With rev-vdW-DF2, we obtain for neutral In on the Zn site (site 2 of 2) in MgRh<sub>4</sub>Zn<sub>2</sub>In [P4/mmm, tetragonal] (32-atom cell, from the pure elements) (remark: doubtful: it includes the strain energy of another functional's geometry) a defect formation energy of 0.16 eV. Calculations on a neutral Ga-site vacancy in Ta<sub>4</sub>Ga<sub>2</sub>N [Pbam, orthorhombic] (28-atom cell, from the pure elements) with PET-OMat-S (machine-learned potential) yield a defect formation energy of 2.95 eV. With PBEsol, we obtain for a neutral C interstitial in Ca3PdGe3 [Cmcm] (28-atom cell, from the pure elements) a defect formation energy of 2.13 eV. With MACE-MPA-0 (machine-learned potential), we obtain for neutral Ag on the Al site in Ag<sub>4</sub>Al<sub>3</sub> [R3, rhombohedral] (28-atom cell, Ag-rich) a defect formation energy of -0.23 eV.